Computed values

According to r2SCAN on HSE06 geometries, O_i in 4H-SiC (No. 186) (4H polytype, charge +1, spin 1/2, about Cs symmetry, nucleus: C with 4 Si at 1.87 to 1.90 Å, 3.01 Å from the atom with the most spin, mean of 2 alike) (remark: in a test radical the isotropic part was over 25% off the all-electron value) has a carbon-13 contact hyperfine coupling of 17.1 MHz and a dipolar ¹³C hyperfine coupling constant T (A∥ = a_iso + 2T) of 2.91 MHz.
According to HSE06, the (v_C–v_C) defect complex in cubic diamond (C) (charge 0, spin 1, about C2 symmetry, nucleus: C with 3 C at 1.49 to 1.51 Å, 2.73 Å from the atom with the most spin, mean of 2 alike) (remark: the ground state is unsure; may be spin-contaminated) has a carbon-13 contact hyperfine coupling of 102 MHz, a dipolar ¹³C hyperfine coupling constant T (A∥ = a_iso + 2T) of 28.3 MHz, a site spin magnetisation (Voronoi-cell integration) of 0.549 electrons, a spin-up minus spin-down s occupation in the atom's PAW sphere of 0.038 electrons and a p-orbital spin population in the atom's PAW sphere of 0.313 electrons.